First-principles data

r2SCAN+rVV10 predicts that an N atom (in C12H31MoN4; bonded to H, 2 C and Mo) of reacted Mo(NtBu)2(NMe2)2 (turned into C12H31MoN4 (with H from the slab, on O)) on amorphous SiO2 with a surface OH density of 4.1 nm⁻² (θ = 0.34 nm⁻²) (remark: one small patch, and a learned potential made the glass; the surface is metastable, as it has a lower form; other products may be lower) has a bond length N-H of 1.02 Å, a shortest bond length N-C of 1.47 Å, a longest bond length N-C of 1.48 Å, a bond length N-Mo of 2.35 Å and a height above the adsorbate-free surface's top heavy atom of -0.4 Å. r2SCAN+rVV10 predicts that an N atom (in Cl2H2HfN; bonded to 2 H and Hf; accepting an H bond from N) of the adsorbed product of the step N-HfCl3* + NH3 → N-HfCl2(NH2)* + HCl (earlier: HfCl4 binds at N-H and loses Cl as HCl) on Si3N4(0001) (β phase, NH2: 6.0 nm⁻², NH: 6.0 nm⁻²) (θ = 0.67 nm⁻²) (remark: the product may have lower forms) has a bond length N-H of 1.02 Å, a bond length N-Hf of 2.11 Å, a hydrogen-bond length from H to its acceptor (accepted from N) of 2.26 Å and a height above the adsorbate-free surface's top heavy atom of 1.3 Å.